formula, symmetry, system, theory, remark, result
Ru2Si, "Pnma, No. 62", "Ru-site vacancy, Wyckoff 4c site of Ru, shortest interatomic distance 2.44 Å (to Si)", PBEsol + dilute-defect thermodynamics, not checked against measurements, "E_f,eff (low T, stoichiometric composition) 1.64 eV"
borophosphosilicate glass (BPSG) with 3 B and 2 P atoms per 14 Si atoms (Si28B6P4O75 cell), -, "reaction P-O + HF → P-F + H-O of one molecule with one P-O bond, at the saddle point for cleavage of one representative 1.56 Å bond between the attacked P, bound to 4 O, and the leaving O, bridging 1 P and 1 Si at 134°", r2SCAN+rVV10, the glass is a bond-switching model; the highest of 2 saddles; the H passes by way of another atom; a higher saddle may lie on the way, net charge on the attacked P by Bader partitioning 3.77 e; leaving O Bader charge -1.50 e; net Bader charge on the reacting molecule's F -0.82 e; net Bader charge on the transferring H 0.67 e
the asymmetric 44° grain boundary (0 1 -3)/(0 2 -1) in MnP-type NiSi, -, -, PBEsol + Landauer transport, the same calculation in r2SCAN missed its lab check on pure metals' clean boundaries; may not be converged, specific resistance (resistance × area) 1.97 fΩ m²; mean probability of electron backscattering into the (0 1 -3) grain for incidence from that grain 49.6 %; mean probability of electron backscattering into the (0 2 -1) grain for incidence from that grain 54.7 %; Landauer conductance per unit cross-sectional area 0.2640 ×10¹⁵ S/m²
β-Ga2O3, C2/m, "Ni on Ga's site, charge 0, spin 1/2, on the Ga site with 6 O at a mean 2.00 Å, about C1 symmetry, nucleus: O with 3 Ga at 1.88 to 2.12 Å and 1 Ni at 1.97 Å, 1.97 Å from the atom with the most spin", r2SCAN on HSE06 geometries, in a test radical the isotropic part was over 25% off the all-electron value, isotropic ¹⁷O HFCC -17.1 MHz; ¹⁷O anisotropic hfi parameter (A∥ − a)/2 -0.73 MHz